Calculated properties

1. K2PtC6N6 (space group P-31m): GW (G0W0 from HSE06) theoretical bandgap 9.76 eV
2. TiPt2Al5 (space group I4/mmm), +2.4% [100] uniaxial strain, lateral dimensions fixed: DFT (r2SCAN) theoretical bandgap 0.00 eV
3. InGaNAs (space group Cm): DFT-PBEsol theoretical bandgap 0.00 eV
4. BiFeO3 (space group P4mm): hybrid DFT (HSE06) theoretical bandgap 2.88 eV
5. Sn2HfF8 (space group C2/m), -1.5% biaxial strain in the (001) plane: evGW0@r²SCAN theoretical bandgap 6.68 eV
6. Pt5Ge (space group Cmmm): optPBE-vdW theoretical bandgap 0.00 eV
7. C4H12AuN2O6 (space group C2/c), using the C4H12CuN2O6 cell parameters: TM theoretical bandgap 0.00 eV
8. Zr2NiGeSi (space group C2/m), +2.4% biaxial strain in the (001) plane, other dimensions held: hybrid DFT (HSE06) theoretical bandgap 0.00 eV